First-principles data

Q: What does r2SCAN+rVV10 give for BiSb2As (#160)?
A: The imaginary part of the interband dielectric function at 0.5 eV is 6.3, the imaginary part of the interband dielectric function at 0.75 eV is 20, the imaginary part of the interband dielectric function at 1 eV is 23, the imaginary part of the interband dielectric function at 1.25 eV is 23, the imaginary part of the interband dielectric function at 1.5 eV is 22 and the imaginary part of the interband dielectric function at 2 eV is 31.

Q: What does r2SCAN give for NbNi14Zn (#123)?
A: The saturation magnetic polarisation J_s is 0.46 T and the degree of spin polarisation at the Fermi energy is -71 %.

Task: estimate the r2SCAN result for Ti2Pd2GaBi (#122).
Answer: B/G 2.72, speed of sound (longitudinal) 4.66 km s⁻¹, sound velocity v_T (shear mode) 2.31 km s⁻¹, Debye velocity 2.60 km s⁻¹, Debye temp. 289 K and amorphous limit of the lattice thermal conductivity 0.72 W m⁻¹ K⁻¹

Q: What does r2SCAN give for Pd2Pt2Cu (#71)?
A: The bare plasma frequency ω_pl is 4.75 eV, the root-mean-square Fermi velocity is 3.14 ×10⁵ m/s, the ρ·λ is 8.96 ×10⁻¹⁶ Ω m², the ω_p,min is 3.53 eV, the largest principal plasma frequency is 5.89 eV and the ρλ product along the best axis is 6.24 ×10⁻¹⁶ Ω m².

Q: What does r2SCAN give for AuZnAl4 (P4/mmm)?
A: The Au 5d orbital occupancy per atom is 9.5, the band center ε_5d − E_F of occupied Au states is -6.56 eV, the Zn 3d orbital occupancy per atom is 9.9, the band center ε_3d − E_F of occupied Zn states is -8.24 eV, the Al 3p orbital occupancy per atom is 2.3 and the band center ε_3p − E_F of occupied Al states is -3.87 eV.

Task: estimate the r2SCAN result for FeNi3Al4 (#123).
Answer: mean Bader charge on iron atoms -1.34 e, mean Bader charge on nickel atoms -1.91 e and mean Bader charge on aluminum atoms 1.76 e

Task: estimate the r2SCAN+rVV10 shifted to the HSE06 gap result for Na2PbTeSe (#63).
Answer: refractive index n_a at 589 nm 4.12, n_b(589 nm) 2.81 and refractive index n_c at 589 nm 3.71

Q: What does r2SCAN give for NbW2Mo3 (#65)?
A: The C44 is 108 GPa, the C55 is 159 GPa and the C66 is 103 GPa.